Computed values

CH3CHCH2 adsorbed on Co(0001) was studied in optB88-vdW//rev-vdW-DF2 (remark: the same calculation in rev-vdW-DF2 missed its lab check), where its adsorption energy, with more negative values meaning stronger binding equals -1.06 eV and its formation energy relative to CH4(g) and H2(g) equals 1.74 eV.
Y3Ge4 (space group Cmcm) (r2SCAN structure, axes a < b < c) was studied in r2SCAN, where its Sharvin conductance per unit area through the (111) plane equals 0.280 ×10¹⁵ S/m².
Within r2SCAN, an O atom (bonded to 1 In and 3 Zn; 3.29 Å from the defect) at interstitial H (charge -1; as a hydroxyl; nearest metals Zn at 2.4 Å, In at 2.6 Å, In at 2.8 Å, In at 2.9 Å and In at 3.1 Å) in amorphous In-Ga-Zn oxide (In:Ga:Zn = 5:1:6) (remark: such values missed their lab check; a learned potential made the glass; metals trap two of the electrons, and in HSE06 such forms are almost never as stable as charge +1; includes a lasting rearrangement of the glass) is found to have a ¹⁷O quadrupolar coupling constant C_Q of -1.37 MHz and a η_Q of 0.81.
An O atom (bonded to 1 In, 1 Ga and 1 Zn; 2.63 Å from the defect) at an O vacancy holding one H (charge -1; as H on metal; the missing O was bonded to 2 Ga and 1 Zn; nearest metals In at 2.0 Å, In at 2.1 Å, In at 2.4 Å, Ga at 2.8 Å and Ga at 3.5 Å) in amorphous form of InGaZnO4 was studied in r2SCAN (remark: not checked against measurements; a learned potential made the glass; it may ionize in a larger cell; metals trap two of the electrons, and in HSE06 such forms are almost never as stable as charge +1; without the cell's charged background, about 0.2 eV higher per unit of positive charge; with the core hole its sign may differ), where its O 1s binding energy shift without final-state effects, relative to the O average in the defect-free film equals -0.01 eV and its change in the atom's initial-state O 1s binding energy on introducing the defect equals -0.40 eV.
cleavage of CH2NC* into CH2* and CN* on MnP-type RhSi(011) terminated by Si (axis convention b < a < c) was studied in RPBE//rev-vdW-DF2 (remark: not checked against measurements), where its reaction energy at infinite separation of the adsorbed species equals -0.08 eV.
Within B2GP-PLYP-D3(BJ)//ωB97X-D3(BJ), the gas-phase dissociation TaMe3 → TaMe2 + CH3 (remark: not checked against measurements; a ground state's spin is unsure; spin-contaminated) is found to have a 0 K bond dissociation energy of 3.11 eV.
Within r²SCAN+rVV10//rev-vdW-DF2, CH3CH2CH(ads) → CH3CH2C(ads) + H(ads) on Si-terminated C54-phase TiSi2(111) (remark: the same calculation in rev-vdW-DF2 missed its lab check) is found to have a forward barrier E_a,fwd, referenced to the adsorbed reactant of 0.63 eV.
TiCl3(NH2) → TiCl2(NH2) + Cl (gas phase) was studied in CCSD(T)//ωB97X-D3(BJ) (remark: not checked against measurements; some of this molecule's thresholds have a large triples correction), where its 0 K bond dissociation energy equals 4.11 eV.
hexagonal GaN (P63mc) with Sn substituting for 6.25% of the Ga atoms (2.7×10²¹ cm⁻³) (periodic array of neutral dopants, at the undoped r2SCAN lattice, no spin-orbit coupling) was studied in TASK on r²SCAN geometries (remark: the same calculation in HSE06 missed its lab check), where its calculated doping-induced change in the separation of the host-like conduction and valence band edges equals -0.344 eV.
Within scalar-relativistic Hartree-Fock, the Cs–Au pair (neutral atoms, isolated) (lowest electronic state found, head-on collision, by centre-of-mass energy) (remark: not checked against measurements) is found to have a distance of closest approach at 1 eV of 2.380 Å, a distance of closest approach at 3 eV of 2.174 Å, a distance of closest approach at 10 eV of 1.873 Å, a distance of closest approach at 30 eV of 1.592 Å, a distance of closest approach at 100 eV of 1.296 Å and a distance of closest approach at 300 eV of 1.044 Å.
Within r²SCAN+rVV10, a rutile TiO2 supercell (8 formula units) with 2 Sb substituting for Ti and 2 N for O (lowest arrangement found, stress-free, space group Imm2) (remark: not checked against measurements) is found to have an avg. bond distance for Ti of 1.963 Å, a shortest Ti bond length of 1.877 Å, an effective number of nearest neighbors around Ti of 5.8, a maximum atomic displacement of Ti relative to its ideal position of 0.13 Å, an avg. bond distance for Sb of 2.014 Å and a shortest Sb bond length of 1.973 Å.
Within HSE06-D3(BJ) on r²SCAN+rVV10 geometries, one Kr atom on free-standing monolayer h-BN with a ten-atom hole (two fused rings) whose 8 rim atoms each carry one H (the relaxed defect's two sides differ, and one is called the upper, in its physisorption well on the upper side) is found to have a calculated zone-center energy gap in a periodic sheet of 94 atoms of 5.63 eV.
Within HSE06 on r²SCAN geometries, an O atom (bonded to 1 Ga and 3 Zn; 3.08 Å from the defect) at interstitial H (charge -1; as H on metal; nearest metals Zn at 1.7 Å, Ga at 1.8 Å, In at 2.6 Å, Ga at 3.2 Å and Zn at 3.2 Å) in amorphous 3:1:2 indium-gallium-zinc oxide (remark: such values missed their lab check; a learned potential made the glass; usually not the lowest form at this charge) is found to have a ¹⁷O quadrupolar coupling constant C_Q of -2.76 MHz.
the gas-phase reaction Si(CH3)3(OCH3) + B(OH)(OSiH3)2 → Si(CH3)3(OB(OSiH3)2) + CH3OH (second reactant: a molecular model of boron's hydroxyl; surface modeled: silica) was studied in r²SCAN-D4//ωB97X-D3(BJ) (remark: not checked against measurements), where its enthalpy barrier at 298 K with respect to the free reactants on the singlet potential energy surface equals 101.2 kJ/mol.
The B_C-O_C associate in 4H-carborundum (space group P6_3mc, hexagonal) (4H polytype, charge 0, spin 1/2, on the hexagonal site of C and the quasi-cubic site of C, about Cs symmetry, nucleus: C with 4 Si at 1.87 to 1.88 Å, 1.87 Å from the atom with the most spin) was studied in DD-PBE0 on HSE06 geometries, where its isotropic ¹³C hyperfine coupling constant equals 6.09 MHz, its axial component b of the carbon-13 hyperfine tensor (A∥ = a + 2b) equals 3.46 MHz and its spin density integrated over the atom's Voronoi cell equals 0.041 electrons.
Within LAK, Ni4SiY (space group Cmmm, orthorhombic) (with the a axis shorter than b) (remark: not checked against measurements) is found to have a Fermi surface area (both spin channels included) of 27.0 Å⁻², a ⟨v_F⟩ of 4.41 ×10⁵ m/s and a density of states at the Fermi level of 0.586 states/(eV atom).
An O atom (bonded to 1 H at 1.02 Å, 1 Ti at 2.02 Å and 1 Zr at 2.06 Å; bonded to the added H; 2.0 Å into the monoclinic ZrO2(010) from the electrode's outer plane) at H on O's site (2.0 Å into the monoclinic ZrO2(010) from the electrode's outer plane) in a stack of TiN(001)/monoclinic ZrO2(010)/TiN(001) capacitor with excess oxygen (5.5 atoms/nm²) was studied in LAK ΔSCF on r²SCAN geometries (remark: atoms' shifts narrowly missed their lab check; one small model of the interface; includes a wider rearrangement of the stack; atoms move off their sites; the shift's zero is unsure by a few tenths of an eV), where its ΔE_B(O 1s) with respect to the mean E_B 3 to 5.5 Å from the metal in monoclinic ZrO2(010) without the defect equals 0.55 eV.
the hcp-Os(0001)/fcc-Ir(111) heterointerface (listed from the bottom up, strained by up to 0.4%, close-packed rows parallel) was studied in PBEsol with spin–orbit coupling + Landauer transport (remark: the same calculation in r2SCAN missed its lab check; an idealized interface), where its areal resistance equals 0.347 fΩ m², its 1 − T̄ for electrons incident from the lower Os (T̄ = mean transmission probability) equals 26.5 %, its mean reflection coefficient for electrons arriving from the top Ir layer equals 43.6 % and its area-normalized Landauer conductance equals 1.010 ×10¹⁵ S/m².
One Xe atom in densified a-SiO2 (at one cell's bottleneck, in a ring of 9 Si and 9 O atoms, centred 1.83 Å from the nearest atom of the undisturbed glass, closest contact Xe to O 2.68 Å) was studied in PBE0-D3(BJ) on r²SCAN+rVV10 geometries (remark: not checked against measurements; the glass is a bond-switching model), where its overall permeation barrier along the optimal minimum-energy path (MEP) through the glass, referenced to the isolated gas species equals 5.29 eV and its migration energy E_m (deepest site to the peak of the lowest-barrier path across the glass) equals 4.19 eV.
Within ωB97M-V//ωB97X-D3(BJ), gaseous Sb(SiMe3)2⁺ (singlet, cation of: bis(trimethylsilyl)antimony) (remark: a ground state's spin is unsure) is found to have a singlet–triplet electronic energy gap (E_T − E_S) of 0.03 eV.
Within one-shot HSE06 on r²SCAN+rVV10 orbitals and geometries, a free-standing (001) film of 2 cation layers cut from polar orthorhombic (Pca21) HfO2 (polar axis c, in-plane lattice relaxed, with areas as cut, bare, faces named by its polarization as cut) (remark: not checked against measurements) is found to have a total energy of the corresponding bulk phase relative to the bulk m-phase (P21/c) of 71.9 meV per cation.
Tricarbonyl(trimethylenemethane)ruthenium adsorbed on a full inhibitor layer of (dimethylamino)trimethylsilane (bound by SiMe3(NMe2) + H* → SiC3H9* + C2H7N; 2.7 per nm²) on amorphous WO3 with 4.1 OH per nm² (a model of tungsten's native oxide) (1.46 nm² cell) was studied in ωB97M-V//r²SCAN+rVV10 (remark: not checked against measurements; one patch of a glass that a learned potential made), where its adsorption energy for molecular (undissociated) adsorption, negative if favorable equals -0.51 eV.
the gas-phase dissociative electron attachment e⁻ + Sn(OH)(Me-amd) → Sn(Me-amd) + OH⁻ (Me-amd: N,N'-dimethylacetamidinato) was studied in B2GP-PLYP-D3(BJ)//ωB97X-D3(BJ) (remark: not checked against measurements), where its thermochemical onset at 0 K equals 2.17 eV.
an m-ZrO2 (-111) slab in vacuum (P21/c, 6 cation layers) (bare, doped with 2 N for O and 1 O vacancy per 44 Å² cell, dopants in the second cation layer) was studied in r²SCAN+rVV10 (remark: not checked against measurements), where its ΔE_sol (reactant NH3, product H2O) equals 3.111 eV per N and its change in the vacuum level difference across the slab relative to the undoped slab (surface closer to the dopants minus surface farther away) equals 0.29 eV.